Computed values

Q: What does r²SCAN give for K2BaGd2O5 [R3m]?
A: The mean atomic volume is 17.6 Å3/atom.

Task: estimate the r²SCAN result for Sn4C [P-3m1].
Answer: mean atomic volume 31.5 Å3/atom

Q: What does r2SCAN+rVV10 give for Al3SbAs2 [Imm2]?
A: The mean atomic volume is 24.7 Å3/atom.

Task: estimate the r²SCAN result for YSn4Ta3O13 [P1].
Answer: mean atomic volume 15.0 Å3/atom

Task: estimate the r²SCAN result for CaSiAs2 [I-42d].
Answer: mean atomic volume 24.1 Å3/atom

Q: What does r2SCAN+U give for MnTcO3 [R-3]?
A: The mean atomic volume is 11.3 Å3/atom.

Q: What does r2SCAN+U give for CaCu3Tc4O12 [Im-3]?
A: The mean atomic volume is 10.5 Å3/atom.

Q: What does r²SCAN give for Hf6V2Ge [Amm2]?
A: The mean atomic volume is 19.8 Å3/atom.

Task: estimate the r²SCAN result for MnFe2S4 [I-4].
Answer: mean atomic volume 21.3 Å3/atom

Task: estimate the r²SCAN result for CoFeTe2 [Pc].
Answer: mean atomic volume 25.9 Å3/atom

Task: estimate the r2SCAN+rVV10 result for Sr2Hf3S8 [C2/m].
Answer: mean atomic volume 25.2 Å3/atom

Q: What does r2SCAN+rVV10 give for ZrNiP [I41md]?
A: The mean atomic volume is 14.7 Å3/atom.

Task: estimate the r²SCAN result for BeAl2SiN4 [Pmn21].
Answer: mean atomic volume 9.4 Å3/atom

Q: What does r²SCAN give for KMn4GaSe2 [P4/mmm]?
A: The mean atomic volume is 21.8 Å3/atom.

Task: estimate the r2SCAN+rVV10 result for Cu3AsP [R-3m].
Answer: mean atomic volume 15.1 Å3/atom

Q: What does r2SCAN+rVV10 give for ScS2 [P21/c]?
A: The mean atomic volume is 17.4 Å3/atom.

Q: What does r2SCAN+rVV10 give for NbSn2Bi [C2/m]?
A: The mean atomic volume is 25.5 Å3/atom.

Task: estimate the r2SCAN+U result for Bi2FeO5 [P21].
Answer: mean atomic volume 14.4 Å3/atom

Q: What does r2SCAN+U+rVV10 give for NiFe2Cl6 [P2/m]?
A: The mean atomic volume is 23.3 Å3/atom.

Q: What does r²SCAN give for LaY2GaO6 [Cmc21]?
A: The mean atomic volume is 14.1 Å3/atom.

Q: What does r²SCAN give for ScMoO2 [P63/mmc]?
A: The mean atomic volume is 13.3 Å3/atom.

Task: estimate the r²SCAN result for Nb4VTe4 [P2/m].
Answer: mean atomic volume 23.7 Å3/atom

Task: estimate the PBEsol result for Ni9Ge [P4/m].
Answer: mean atomic volume 10.6 Å3/atom

Q: What does r²SCAN give for Sc2TaOs5B2 [P4/mbm]?
A: The mean atomic volume is 13.8 Å3/atom.

Task: estimate the r2SCAN+U result for NiGe2O5 [Cm].
Answer: mean atomic volume 10.5 Å3/atom

Q: What does r2SCAN+rVV10 give for MnNi2Bi [P-3m1]?
A: The mean atomic volume is 15.6 Å3/atom.

Q: What does r²SCAN give for MoMnRuIr5 [Amm2]?
A: The mean atomic volume is 14.1 Å3/atom.

Task: estimate the r2SCAN+rVV10 result for CrFe3As3 [C2/m].
Answer: mean atomic volume 14.9 Å3/atom

Task: estimate the r²SCAN result for Mg2NbN3 [C2/c].
Answer: mean atomic volume 10.3 Å3/atom

Q: What does r2SCAN+rVV10 give for Ge2Te [P-3m1]?
A: The mean atomic volume is 27.4 Å3/atom.

Task: estimate the r2SCAN+U result for Ba6Ni3ScHfRuO18 [R3m].
Answer: mean atomic volume 13.2 Å3/atom

Task: estimate the HSE06 result for Li2NbN2F [P-3m1].
Answer: mean atomic volume 9.8 Å3/atom